Calculated properties

FeCoPt2 (space group I4/mmm) by DFT (r2SCAN) → DOS at E_F 0.43 per eV per atom
AlFeMn2 (space group Pmm2) by DFT (r2SCAN) → DOS at E_F 0.53 per eV per atom
Pd9FeNb2 (space group P4/mmm) by DFT (r2SCAN) → DOS at E_F 0.30 per eV per atom
Zr4Nb2C3Bi3 (space group C2/c) by DFT (r2SCAN) → DOS at E_F 0.51 per eV per atom
BiSc5Sb4 (space group Immm) by r2SCAN+rVV10 → DOS at E_F 0.15 per eV per atom
AlAgMg5 (space group C2/c) by DFT (r2SCAN) → DOS at E_F 0.37 per eV per atom
PtCaP (space group I41md) by DFT (r2SCAN) → DOS at E_F 0.31 per eV per atom
Co2Mg3Nd4 (space group P2/m) by DFT (r2SCAN) → DOS at E_F 0.82 per eV per atom
ZrNi2Te3 (space group C2/m) by DFT (r2SCAN) → DOS at E_F 0.53 per eV per atom
Sc3Ir2In3 (space group P-62m) by DFT (r2SCAN) → DOS at E_F 0.59 per eV per atom
Zn3Rh2La2 (space group C2/m) by DFT (r2SCAN) → DOS at E_F 0.47 per eV per atom
Sc5Ir4Zn (space group P4/mmm) by DFT (r2SCAN) → DOS at E_F 0.21 per eV per atom